{"formula": "wurtzite gallium mononitride", "case": "Fe_Ga-B_Ga pair, charge 0, spin 5/2, about C1 symmetry, nucleus: Ga with 4 N at 1.95 to 1.96 Å, 3.24 Å from the atom with the most spin", "xc": "DFT-HSE06", "remark": "the isotropic part lacks core polarization", "isotropic hyperfine parameter a(⁶⁹Ga) [MHz]": 5.77, "⁶⁹Ga anisotropic hyperfine parameter b (A∥ = a + 2b) [MHz]": 0.94}